According to rev-vdW-DF2, Ga₄Se₃S (space group P6₃mc, no. 186) has a direction-averaged hole mass mh (harmonic mean) of 0.245 m₀.
According to r²SCAN, RbNaCu₄Cl₄I₂ (space group Pm, no. 6) (remark: doubtful) has a direction-averaged hole mass mh (harmonic mean) of 2.697 m₀.
At the PBEsol+D3(BJ) level, O (space group C2/m, no. 12) (remark: doubtful) shows a direction-averaged hole mass mh (harmonic mean) of 2.031 m₀.
According to LMBJ, K₂TeO₄ (space group I4/mmm, no. 139) (in the unit cell of Rb₂TeO₄) (remark: doubtful) has a direction-averaged hole mass mh (harmonic mean) of 4.308 m₀.
At the PBEsol level, Sr₃MgZr₄O₁₂ (strontium magnesium zirconium oxide) (space group P4̄2m, no. 111) shows a direction-averaged hole mass mh (harmonic mean) of 1.068 m₀.
According to rSCAN, MgZnO₂ (magnesium zinc oxide) (space group P3m1, no. 156) (+1.5% uniaxial deformation along [112̄0]) (remark: doubtful) has a direction-averaged hole mass mh (harmonic mean) of 0.872 m₀.
According to PBEsol, BaLiSeF (space group P4/nmm) has a direction-averaged hole mass mh (harmonic mean) of 0.823 m₀, a GH of 26.47 GPa, an aggregate Young's modulus Y (VRH) of 66.32 GPa, a C11 of 91.13 GPa and a C12 of 19.81 GPa.
At the HSE06+D3 level, YAlCl₆ (yttrium aluminum chloride) (space group C2, no. 5) (+2% equibiaxial strain in (001), other strain components zero) (remark: doubtful) shows a direction-averaged hole mass mh (harmonic mean) of 2.961 m₀.
At the revTPSS level, CaGe₃Te₄ (space group Pm, no. 6) shows a direction-averaged hole mass mh (harmonic mean) of 0.146 m₀ and a median optical excitation energy of 1.985 eV.
According to TASK, MgZn₃Se₄ (magnesium zinc selenide) (space group P4̄3m, no. 215) (in the unit cell of MgZn₃Po₄) has a direction-averaged hole mass mh (harmonic mean) of 0.446 m₀.
According to HSE06, C₅Cl₃MnO₅Sn (space group P2₁/c, no. 14) (-1% equibiaxial strain in (001)) (remark: doubtful) has a direction-averaged hole mass mh (harmonic mean) of 7.580 m₀.
At the LDA level, KNbN₂ (potassium niobium nitride) (space group Fd3̄m, no. 227) (remark: doubtful) shows a direction-averaged hole mass mh (harmonic mean) of 0.463 m₀.